1. dried amorphous SiO2, with strained, exposed Si and 1.4 free OH per nm², C atom (in C2H6N; bonded to 3 H and N; one of 2 alike) of reacted Ta(NMe2)5 (split into C8H24N4Ta (on O) and C2H6N (on Si)), coverage 0.69 per nm²: r2SCAN ΔSCF on r2SCAN+rVV10 geometries (remark: not checked against measurements; one small patch, and a learned potential made the glass; the surface is metastable, as it has a lower form; other products may be lower) core-level C 1s binding-energy shift (relative to C bonded to 3 H and N in gaseous Ta(NMe2)5) 1.02 eV, initial-state part of the C 1s shift (relative to C bonded to 3 H and N in gaseous Ta(NMe2)5) 1.40 eV, final-state (screening) part of the C 1s shift (relative to C bonded to 3 H and N in gaseous Ta(NMe2)5) -0.38 eV